First-principles data

| Compound | Symmetry | System | Method | Result |
|---|---|---|---|---|
| rhodium germanide Rh$_4$Ge$_5$ | #116 | - | r²SCAN+rVV10 | net magnetic moment 0.0 μB/atom |
| BaS2 | C2/c | - | r²SCAN | formation energy -1.7 eV/atom |
| Pt3Si4 | C2/m | (110) surface | r²SCAN | surface energy 1.1 J/m2 |
| InGa2AlO6 | C2/c | - | r²SCAN | calculated least direct gap 2.79 eV |